* francium uranium sulfide (Fr2U3S6) (space group C2/m, No. 12): r²SCAN+rVV10 electronic density of states N(EF) with SO coupling 0.45 per eV per atom
* La2AlSn2 intermetallic (space group C2/m, No. 12): r2SCAN electronic density of states N(EF) with SO coupling 0.28 per eV per atom
* Sc2SbTe (space group R-3m): r²SCAN+rVV10 electronic density of states N(EF) with SO coupling 0.52 per eV per atom
* MnTe5 (space group Cmmm): r²SCAN+rVV10 electronic density of states N(EF) with SO coupling 0.29 per eV per atom